Computed values

| compound | system | functional | remark | result |
|---|---|---|---|---|
| gallium zinc oxide (amorphous, 1 Ga per 5 Zn) | Ga atom (neighbours O at 1.80, 1.83 and 1.84 Å; nearest metal Zn at 2.88 Å; 1.89 Å from the defect) at an O vacancy (charge +1; the missing O was bonded to 2 Ga and 1 Zn; nearest metals Ga at 1.6 Å, Ga at 1.9 Å, Zn at 2.2 Å, Zn at 3.0 Å and Zn at 3.4 Å) | HSE06 on r2SCAN geometries | a learned potential made the glass; the structure isn't a minimum in HSE06; this form is never the stable one in HSE06 | site-projected s spin magnetisation (PAW sphere) 0.015 electrons; p spin population ρ_p inside the atom's PAW sphere 0.041 electrons; d contribution to the atomic spin moment inside the PAW sphere 0.014 electrons |
| gallium zinc oxide (amorphous, 1 Ga per 1 Zn) | Ga atom (neighbours O at 1.86, 1.86 and 1.94 Å; nearest metal Ga at 3.07 Å; 1.73 Å from the defect) with the most spin in its sphere at an O vacancy (charge +1; the missing O was bonded to 2 Ga and 1 Zn; nearest metals Ga at 1.7 Å, Ga at 2.9 Å, Zn at 3.0 Å, Ga at 3.0 Å and Ga at 3.7 Å) | DFT (r2SCAN) | a learned potential made the glass; this form is never the stable one in HSE06 | site-projected s spin magnetisation (PAW sphere) 0.179 electrons; p spin population ρ_p inside the atom's PAW sphere 0.136 electrons; d contribution to the atomic spin moment inside the PAW sphere -0.002 electrons |
| amorphous InGaZnO4 quenched at 3 K/ps | In atom (neighbours O at 2.06, 2.11, 2.21, 2.30, 2.33 and 2.34 Å; nearest metal Ga at 3.10 Å; 2.89 Å from the defect) at interstitial H (charge 0; as H on metal; nearest metals Zn at 1.7 Å, Ga at 2.1 Å, Ga at 2.6 Å, In at 2.9 Å and In at 3.3 Å) | LAK on r2SCAN geometries | a learned potential made the glass; the structure isn't a minimum in HSE06; this form is never the stable one in HSE06 | site-projected s spin magnetisation (PAW sphere) -0.002 electrons; p spin population ρ_p inside the atom's PAW sphere -0.002 electrons; d contribution to the atomic spin moment inside the PAW sphere -0.001 electrons |
| amorphous 10:1:1 indium-gallium-zinc oxide | O atom (neighbours In at 2.14 Å (which has 6 O), Zn at 2.15 Å (5 O), In at 2.17 Å (6 O), In at 2.18 Å (4 O); 2.97 Å from the defect) at an O vacancy holding one H (charge 0; as H on metal; the missing O was bonded to 4 In; nearest metals In at 1.9 Å, In at 2.3 Å, Zn at 2.6 Å, In at 2.8 Å and In at 2.9 Å) | LAK on r2SCAN geometries | a learned potential made the glass; it may ionize in a larger cell; this form is never the stable one in HSE06 | site-projected s spin magnetisation (PAW sphere) 0.005 electrons; p spin population ρ_p inside the atom's PAW sphere 0.061 electrons |
| gallium zinc oxide (amorphous, 2 Ga per 1 Zn) | Ga atom (neighbours O at 1.86, 1.88 and 1.91 Å; nearest metal Zn at 2.81 Å; 1.92 Å from the defect) with the most spin in its sphere at an O vacancy (charge +1; the missing O was bonded to 2 Ga and 1 Zn; nearest metals Ga at 1.9 Å, Zn at 2.3 Å, Ga at 2.4 Å, Ga at 2.9 Å and Ga at 3.3 Å) | DFT (r2SCAN) | a learned potential made the glass; this form is never the stable one in HSE06 | site-projected s spin magnetisation (PAW sphere) 0.132 electrons; p spin population ρ_p inside the atom's PAW sphere 0.111 electrons; d contribution to the atomic spin moment inside the PAW sphere 0.005 electrons |
| amorphous 1:1:2 indium-gallium-zinc oxide | In atom (neighbours O at 2.14, 2.14, 2.21 and 2.27 Å; nearest metal In at 3.40 Å; 2.09 Å from the defect) with the most spin in its sphere at an O vacancy holding two H (charge +1; as H2; the missing O was bonded to 2 In and 2 Zn; nearest metals In at 2.1 Å, Zn at 2.3 Å, In at 2.6 Å, Zn at 3.0 Å and Ga at 3.4 Å) | DFT (r2SCAN) | a learned potential made the glass; it may ionize in a larger cell; this form is never the stable one in HSE06 | site-projected s spin magnetisation (PAW sphere) 0.169 electrons; p spin population ρ_p inside the atom's PAW sphere 0.074 electrons; d contribution to the atomic spin moment inside the PAW sphere 0.006 electrons |
| indium zinc oxide (amorphous, 1 In per 3 Zn) | Zn atom (neighbours O at 1.88, 1.95 and 2.03 Å; nearest metal Zn at 2.69 Å; 1.72 Å from the defect) with the most spin in its sphere at an O vacancy (charge +1; the missing O was bonded to 4 Zn; nearest metals Zn at 1.7 Å, Zn at 2.0 Å, Zn at 2.4 Å, Zn at 2.5 Å and Zn at 3.4 Å) | LAK on r2SCAN geometries | a learned potential made the glass; this form is never the stable one in HSE06 | site-projected s spin magnetisation (PAW sphere) 0.055 electrons; p spin population ρ_p inside the atom's PAW sphere 0.064 electrons; d contribution to the atomic spin moment inside the PAW sphere 0.000 electrons |
| amorphous In-Ga-Zn oxide (In:Ga:Zn = 3:2:1) | In atom (neighbours O at 2.08, 2.10, 2.17, 2.17 and 2.18 Å; nearest metal In at 3.10 Å; 4.93 Å from the defect) at an O vacancy (charge +1; the missing O was bonded to 3 In and 1 Ga; nearest metals Ga at 1.8 Å, In at 2.3 Å, In at 2.6 Å, In at 2.7 Å and In at 3.7 Å) | LAK on r2SCAN geometries | a learned potential made the glass; this form is never the stable one in HSE06 | site-projected s spin magnetisation (PAW sphere) 0.003 electrons; p spin population ρ_p inside the atom's PAW sphere 0.001 electrons; d contribution to the atomic spin moment inside the PAW sphere 0.000 electrons |
| gallium zinc oxide (amorphous, 1 Ga per 2 Zn) | Zn atom (neighbours O at 1.92, 1.94, 2.03 and 2.14 Å; H at 1.83 Å; nearest metal Zn at 2.79 Å; 1.83 Å from the defect) at interstitial H (charge 0; as H on metal; nearest metals Zn at 1.7 Å, Zn at 1.8 Å, Zn at 1.9 Å, Zn at 2.8 Å and Zn at 3.5 Å) | DFT (r2SCAN) | a learned potential made the glass; the structure isn't a minimum in HSE06; this form is never the stable one in HSE06 | site-projected s spin magnetisation (PAW sphere) -0.002 electrons; p spin population ρ_p inside the atom's PAW sphere 0.002 electrons; d contribution to the atomic spin moment inside the PAW sphere 0.033 electrons |
| amorphous 1:3:6 indium-gallium-zinc oxide | O atom (neighbours Zn at 1.88 Å (which has 4 O), Zn at 1.91 Å (4 O), In at 2.13 Å (5 O); 2.81 Å from the defect) at an O vacancy (charge +1; the missing O was bonded to 1 Ga and 3 Zn; nearest metals Zn at 1.8 Å, Zn at 2.1 Å, Zn at 2.3 Å, Ga at 2.7 Å and Zn at 2.9 Å) | DFT (r2SCAN) | a learned potential made the glass; this form is never the stable one in HSE06 | site-projected s spin magnetisation (PAW sphere) 0.006 electrons; p spin population ρ_p inside the atom's PAW sphere 0.047 electrons |
| amorphous 4:1:1 indium-gallium-zinc oxide | In atom (neighbours O at 2.07, 2.11, 2.12 and 2.29 Å; H at 2.40 Å; nearest metal Zn at 2.90 Å; 1.94 Å from the defect) at an O vacancy holding one H (charge 0; as H on metal; the missing O was bonded to 2 In, 1 Ga and 1 Zn; nearest metals Zn at 1.9 Å, In at 1.9 Å, Zn at 2.7 Å, In at 2.7 Å and In at 3.5 Å) | HSE06 on r2SCAN geometries | a learned potential made the glass; it may ionize in a larger cell; this form is never the stable one in HSE06 | site-projected s spin magnetisation (PAW sphere) 0.062 electrons; p spin population ρ_p inside the atom's PAW sphere 0.044 electrons; d contribution to the atomic spin moment inside the PAW sphere 0.012 electrons |
| Ga2O3 in the amorphous state | Ga atom (neighbours O at 1.82, 1.83, 1.84 and 1.96 Å; nearest metal Ga at 2.79 Å; 2.94 Å from the defect) at interstitial H (charge 0; as unbonded H; nearest metals Ga at 2.4 Å, Ga at 2.7 Å, Ga at 2.8 Å, Ga at 2.9 Å and Ga at 3.0 Å) | LAK on r2SCAN geometries | a learned potential made the glass; this form is never the stable one in HSE06 | site-projected s spin magnetisation (PAW sphere) -0.001 electrons; p spin population ρ_p inside the atom's PAW sphere -0.001 electrons; d contribution to the atomic spin moment inside the PAW sphere 0.000 electrons |
| amorphous 2:1:2 indium-gallium-zinc oxide | In atom (neighbours O at 2.04, 2.04, 2.13, 2.15 and 2.59 Å; nearest metal In at 3.12 Å; 3.61 Å from the defect) at an O vacancy holding one H (charge 0; as H on metal; the missing O was bonded to 2 In and 1 Zn; nearest metals Zn at 1.8 Å, In at 2.1 Å, In at 2.4 Å, Zn at 2.9 Å and Ga at 3.6 Å) | HSE06 on r2SCAN geometries | a learned potential made the glass; this form is never the stable one in HSE06 | site-projected s spin magnetisation (PAW sphere) -0.001 electrons; p spin population ρ_p inside the atom's PAW sphere 0.000 electrons; d contribution to the atomic spin moment inside the PAW sphere 0.000 electrons |
| amorphous 1:1:4 indium-gallium-zinc oxide | O atom (neighbours Zn at 1.92 Å (which has 4 O), Zn at 2.01 Å (4 O), In at 2.18 Å (4 O), In at 2.21 Å (6 O); 3.31 Å from the defect) at an O vacancy (charge +1; the missing O was bonded to 2 In and 2 Zn; nearest metals In at 1.7 Å, Zn at 2.0 Å, Zn at 2.3 Å, Ga at 3.0 Å and In at 3.1 Å) | HSE06 on r2SCAN geometries | a learned potential made the glass; this form is never the stable one in HSE06 | site-projected s spin magnetisation (PAW sphere) 0.005 electrons; p spin population ρ_p inside the atom's PAW sphere 0.047 electrons |
| indium zinc oxide (amorphous, 1 In per 1 Zn) | In atom (neighbours O at 2.11, 2.16, 2.16, 2.22, 2.26 and 2.28 Å; nearest metal Zn at 2.97 Å; 5.42 Å from the defect) at an O vacancy (charge +1; the missing O was bonded to 1 In and 2 Zn; nearest metals Zn at 1.7 Å, Zn at 2.0 Å, In at 2.4 Å, In at 3.4 Å and Zn at 3.6 Å) | LAK on r2SCAN geometries | a learned potential made the glass; the structure isn't a minimum in HSE06; it may ionize in a larger cell; this form is never the stable one in HSE06 | site-projected s spin magnetisation (PAW sphere) 0.002 electrons; p spin population ρ_p inside the atom's PAW sphere 0.001 electrons; d contribution to the atomic spin moment inside the PAW sphere 0.000 electrons |
| indium gallium oxide (amorphous, 1 In per 1 Ga) | Ga atom (neighbours O at 1.87, 1.88, 1.97 and 2.16 Å; nearest metal Ga at 2.64 Å; 1.68 Å from the defect) with the most spin in its sphere at an O vacancy (charge +1; the missing O was bonded to 1 In and 2 Ga; nearest metals Ga at 1.7 Å, Ga at 2.0 Å, In at 2.3 Å, In at 3.5 Å and In at 3.5 Å) | DFT (r2SCAN) | a learned potential made the glass; this form is never the stable one in HSE06 | site-projected s spin magnetisation (PAW sphere) 0.074 electrons; p spin population ρ_p inside the atom's PAW sphere 0.076 electrons; d contribution to the atomic spin moment inside the PAW sphere 0.010 electrons |
| amorphous 1:4:1 indium-gallium-zinc oxide | Ga atom (neighbours O at 1.83, 1.85, 1.88 and 1.89 Å; nearest metal Ga at 3.02 Å; 4.37 Å from the defect) at an O vacancy holding one H (charge 0; as H on metal; the missing O was bonded to 2 Ga and 1 Zn; nearest metals Ga at 1.8 Å, Ga at 2.0 Å, Zn at 2.1 Å, Ga at 2.9 Å and Ga at 3.6 Å) | DFT (r2SCAN) | a learned potential made the glass; it may ionize in a larger cell; this form is never the stable one in HSE06 | site-projected s spin magnetisation (PAW sphere) 0.012 electrons; p spin population ρ_p inside the atom's PAW sphere 0.006 electrons; d contribution to the atomic spin moment inside the PAW sphere 0.001 electrons |
| amorphous In-Ga oxide (In:Ga = 1:2) | In atom (neighbours O at 2.11, 2.15, 2.15 and 2.24 Å; nearest metal Ga at 3.08 Å; 2.11 Å from the defect) with the most spin in its sphere at an O vacancy (charge +1; the missing O was bonded to 1 In and 3 Ga; nearest metals Ga at 2.1 Å, In at 2.1 Å, Ga at 2.2 Å, Ga at 2.4 Å and Ga at 3.2 Å) | HSE06 on r2SCAN geometries | a learned potential made the glass; it may ionize in a larger cell; this form is never the stable one in HSE06 | site-projected s spin magnetisation (PAW sphere) 0.153 electrons; p spin population ρ_p inside the atom's PAW sphere 0.066 electrons; d contribution to the atomic spin moment inside the PAW sphere 0.010 electrons |
| amorphous 3:1:1 indium-gallium-zinc oxide | In atom (neighbours O at 2.09, 2.10, 2.16, 2.17 and 2.17 Å; nearest metal In at 3.22 Å; 2.23 Å from the defect) at an O vacancy (charge +1; the missing O was bonded to 2 In and 1 Ga; nearest metals Ga at 1.9 Å, In at 2.2 Å, In at 2.6 Å, In at 3.5 Å and In at 3.7 Å) | LAK on r2SCAN geometries | a learned potential made the glass; it may ionize in a larger cell; this form is never the stable one in HSE06 | site-projected s spin magnetisation (PAW sphere) 0.006 electrons; p spin population ρ_p inside the atom's PAW sphere 0.003 electrons; d contribution to the atomic spin moment inside the PAW sphere 0.004 electrons |
| amorphous 5:1:3 indium-gallium-zinc oxide | O atom (neighbours In at 2.16 Å (which has 4 O), In at 2.17 Å (5 O), In at 2.23 Å (6 O), In at 2.23 Å (6 O); 3.74 Å from the defect) at an O vacancy (charge +1; the missing O was bonded to 4 In; nearest metals In at 2.0 Å, In at 2.3 Å, In at 2.4 Å, In at 2.6 Å and In at 3.7 Å) | LAK on r2SCAN geometries | a learned potential made the glass; it may ionize in a larger cell; this form is never the stable one in HSE06 | site-projected s spin magnetisation (PAW sphere) 0.004 electrons; p spin population ρ_p inside the atom's PAW sphere 0.045 electrons |
| amorphous 4:2:3 indium-gallium-zinc oxide | O atom (neighbours Zn at 2.00 Å (which has 4 O), In at 2.19 Å (5 O), In at 2.21 Å (4 O), In at 2.23 Å (6 O); 3.14 Å from the defect) at an O vacancy (charge +1; the missing O was bonded to 1 In and 2 Ga; nearest metals Ga at 1.8 Å, In at 1.9 Å, Ga at 2.9 Å, In at 3.0 Å and Zn at 3.3 Å) | HSE06 on r2SCAN geometries | a learned potential made the glass; this form is never the stable one in HSE06 | site-projected s spin magnetisation (PAW sphere) 0.005 electrons; p spin population ρ_p inside the atom's PAW sphere 0.051 electrons |
| amorphous 2:1:1 indium-gallium-zinc oxide | Ga atom (neighbours O at 1.81, 1.88 and 1.90 Å; nearest metal Zn at 3.14 Å; 1.75 Å from the defect) with the most spin in its sphere at an O vacancy (charge +1; the missing O was bonded to 1 In and 2 Ga; nearest metals Ga at 1.8 Å, In at 2.0 Å, Ga at 2.2 Å, Zn at 3.4 Å and In at 3.6 Å) | HSE06 on r2SCAN geometries | a learned potential made the glass; this form is never the stable one in HSE06 | site-projected s spin magnetisation (PAW sphere) 0.093 electrons; p spin population ρ_p inside the atom's PAW sphere 0.107 electrons; d contribution to the atomic spin moment inside the PAW sphere 0.007 electrons |
| amorphous 1:2:1 indium-gallium-zinc oxide | O atom (neighbours Ga at 1.86 Å (which has 4 O), Ga at 1.92 Å (4 O), Zn at 2.15 Å (4 O), In at 2.39 Å (5 O); 3.26 Å from the defect) at an O vacancy (charge +1; the missing O was bonded to 1 In, 1 Ga and 1 Zn; nearest metals Ga at 1.9 Å, Zn at 2.0 Å, In at 2.6 Å, In at 3.1 Å and Ga at 3.4 Å) | LAK on r2SCAN geometries | a learned potential made the glass; this form is never the stable one in HSE06 | site-projected s spin magnetisation (PAW sphere) 0.007 electrons; p spin population ρ_p inside the atom's PAW sphere 0.048 electrons |
| gallium zinc oxide (amorphous, 5 Ga per 1 Zn) | O atom (neighbours Ga at 1.97 Å (which has 5 O), Ga at 1.97 Å (5 O), Ga at 2.03 Å (4 O), Zn at 2.14 Å (5 O); 2.9 Å from the defect) at an O vacancy (charge +1; the missing O was bonded to 2 Ga and 2 Zn; nearest metals Ga at 2.0 Å, Ga at 2.1 Å, Zn at 2.5 Å, Zn at 2.7 Å and Ga at 3.1 Å) | HSE06 on r2SCAN geometries | a learned potential made the glass; this form is never the stable one in HSE06 | site-projected s spin magnetisation (PAW sphere) 0.012 electrons; p spin population ρ_p inside the atom's PAW sphere 0.055 electrons |
| amorphous In-Ga-Zn oxide (In:Ga:Zn = 2:1:3) | In atom (neighbours O at 2.06, 2.06, 2.12, 2.19 and 2.34 Å; nearest metal Ga at 2.93 Å; 2.27 Å from the defect) at an O vacancy (charge +1; the missing O was bonded to 2 In, 1 Ga and 1 Zn; nearest metals Ga at 1.8 Å, In at 2.3 Å, In at 2.4 Å, Zn at 2.5 Å and Ga at 3.2 Å) | HSE06 on r2SCAN geometries | a learned potential made the glass; it may ionize in a larger cell; this form is never the stable one in HSE06 | site-projected s spin magnetisation (PAW sphere) 0.015 electrons; p spin population ρ_p inside the atom's PAW sphere 0.010 electrons; d contribution to the atomic spin moment inside the PAW sphere 0.005 electrons |
| amorphous 2:3:1 indium-gallium-zinc oxide | In atom (neighbours O at 2.06, 2.10, 2.20, 2.20, 2.45 and 2.48 Å; nearest metal Ga at 3.01 Å; 5.13 Å from the defect) at an O vacancy (charge +1; the missing O was bonded to 1 In and 2 Ga; nearest metals Ga at 1.8 Å, In at 2.3 Å, Ga at 2.6 Å, Ga at 3.4 Å and Ga at 3.8 Å) | HSE06 on r2SCAN geometries | a learned potential made the glass; this form is never the stable one in HSE06 | site-projected s spin magnetisation (PAW sphere) 0.002 electrons; p spin population ρ_p inside the atom's PAW sphere 0.001 electrons; d contribution to the atomic spin moment inside the PAW sphere 0.001 electrons |
| amorphous 3:1:2 indium-gallium-zinc oxide | In atom (neighbours O at 2.05, 2.14, 2.15, 2.15 and 2.31 Å; nearest metal In at 3.20 Å; 2.2 Å from the defect) at an O vacancy (charge +1; the missing O was bonded to 3 In; nearest metals In at 2.0 Å, In at 2.0 Å, In at 2.2 Å, Ga at 3.5 Å and Zn at 3.7 Å) | DFT (r2SCAN) | a learned potential made the glass; this form is never the stable one in HSE06 | site-projected s spin magnetisation (PAW sphere) 0.013 electrons; p spin population ρ_p inside the atom's PAW sphere 0.010 electrons; d contribution to the atomic spin moment inside the PAW sphere 0.005 electrons |
| indium gallium oxide (amorphous, 3 In per 1 Ga) | In atom (neighbours O at 2.09, 2.17, 2.18, 2.22, 2.23 and 2.30 Å; nearest metal In at 3.22 Å; 7.03 Å from the defect) at an O vacancy holding one H (charge 0; as H on metal; the missing O was bonded to 2 In and 2 Ga; nearest metals Ga at 2.0 Å, In at 2.3 Å, Ga at 2.4 Å, In at 2.4 Å and Ga at 3.4 Å) | DFT (r2SCAN) | a learned potential made the glass; it may ionize in a larger cell; this form is never the stable one in HSE06 | site-projected s spin magnetisation (PAW sphere) 0.002 electrons; p spin population ρ_p inside the atom's PAW sphere 0.000 electrons; d contribution to the atomic spin moment inside the PAW sphere 0.000 electrons |
| indium zinc oxide (amorphous, 1 In per 2 Zn) | Zn atom (neighbours O at 2.00, 2.02, 2.16, 2.25 and 2.25 Å; H at 1.77 Å; nearest metal Zn at 2.88 Å; 1.77 Å from the defect) at an O vacancy holding two H (charge +1; as two H on metals; the missing O was bonded to 2 In and 2 Zn; nearest metals Zn at 1.9 Å, In at 2.1 Å, In at 2.3 Å, Zn at 3.0 Å and Zn at 3.4 Å) | HSE06 on r2SCAN geometries | a learned potential made the glass; this form is never the stable one in HSE06 | site-projected s spin magnetisation (PAW sphere) -0.004 electrons; p spin population ρ_p inside the atom's PAW sphere 0.005 electrons; d contribution to the atomic spin moment inside the PAW sphere 0.052 electrons |